Computed values

| crystal | system | method | remark | quadrupole coupling C_Q of ¹⁷O [MHz] |
|---|---|---|---|---|
| underdense amorphous InGaZnO<sub>4</sub> of density 5.24 g/cm³ | O atom (bonded to 2 In and 1 Zn at 1.86 to 2.06 Å), pristine, quenched model 1 | HSE06 on r2SCAN geometries | such values missed their lab check; a learned potential made the glass | 3.16 |